Calculations on a neutral cobalt antisite on the ruthenium site (site 2 of 3) in Ru5CoAl6 in #123 (24-site supercell) with r2SCAN yield an average outward breathing displacement of the defect's nearest neighbours of -0.022 Å and a max. displacement of host atoms of 0.030 Å.
With r2SCAN+D3(BJ), we obtain for a neutral Zr-on-At antisite in ZrVAt6 in P-31m (24-atom cell) an average outward breathing displacement of the defect's nearest neighbours of -0.485 Å and a max. displacement of host atoms of 0.835 Å.
With r2SCAN, we obtain for a neutral Pd vacancy (12-fold site) in ZrPd5Ga in P4/mmm (28-atom cell) an average outward breathing displacement of the defect's nearest neighbours of -0.030 Å and a max. displacement of host atoms of 0.031 Å.
Calculations on a neutral gold antisite on the titanium site in TiNbAu in #129 (24-site supercell) with r2SCAN yield an average outward breathing displacement of the defect's nearest neighbours of 0.024 Å and a max. displacement of host atoms of 0.060 Å.
Calculations on a neutral boron-site vacancy in GaAl2BP4 in #156 (32-site supercell) with r2SCAN (remark: doubtful: the cell, or its vacuum, may be too small for this result) yield an average outward breathing displacement of the defect's nearest neighbours of 0.324 Å and a max. displacement of host atoms of 0.806 Å.
Calculations on a neutral barium-site vacancy (site 1 of 2) in Ba3Ru2NiO9 in #164 (30-site supercell) with r2SCAN (remark: not the ground state; doubtful) yield an average outward breathing displacement of the defect's nearest neighbours of -0.008 Å and a max. displacement of host atoms of 1.586 Å.
Calculations on a neutral Co vacancy in YHfCo4 in F-43m (24-atom cell) with r2SCAN yield an average outward breathing displacement of the defect's nearest neighbours of 0.044 Å and a max. displacement of host atoms of 0.227 Å.
With PBEsol, we obtain for a neutral aluminum-site vacancy (site 3 of 3) in GaAl5As6 in #25 (24-site supercell) an average outward breathing displacement of the defect's nearest neighbours of -0.247 Å and a max. displacement of host atoms of 0.354 Å.
With r2SCAN, we obtain for a neutral Sn-on-Se antisite (next to 1 In and 5 Sn) in InSn3Se4 in P4/mmm (32-atom cell) an average outward breathing displacement of the defect's nearest neighbours of -0.004 Å and a max. displacement of host atoms of 0.185 Å.
With HSE06, we obtain for a neutral germanium-site vacancy in K2BeGeTe4 in #82 (32-site supercell) an average outward breathing displacement of the defect's nearest neighbours of -0.238 Å and a max. displacement of host atoms of 1.227 Å.
Calculations on a neutral Sc vacancy (site 2 of 2) in Sc6Sb3AsSe2 in C2/m (36-atom cell) with r2SCAN yield an average outward breathing displacement of the defect's nearest neighbours of 0.003 Å and a max. displacement of host atoms of 0.093 Å.
Calculations on a neutral palladium-site vacancy (site 5 of 5) in MgVPd14 in #123 (32-site supercell) with PBEsol yield an average outward breathing displacement of the defect's nearest neighbours of -0.044 Å and a max. displacement of host atoms of 0.119 Å.